First-principles data

According to r²SCAN + T-matrix and Boltzmann transport, As on Si's site in 4H-SiC in P63mc (4H polytype, quasi-cubic (k) Si site, charge +1, no free-carrier scattering, 1e20 defects/cm³) (remark: this method missed its lab check on dopants that give free carriers; the defect's scattering is probably a little low) has a mean phonon-defect scattering rate from the force-constant change alone (2 THz) of 0.0028 ns⁻¹, a mean phonon-defect scattering rate from the force-constant change alone (3 THz) of 0.017 ns⁻¹, a mean phonon-defect scattering rate from the force-constant change alone (4 THz) of 0.061 ns⁻¹, a mean phonon-defect scattering rate from the force-constant change alone (6 THz) of 0.34 ns⁻¹, a mean phonon-defect scattering rate from the force-constant change alone (8 THz) of 1.8 ns⁻¹ and a mean phonon-defect scattering rate from the force-constant change alone (12 THz) of 4.4 ns⁻¹.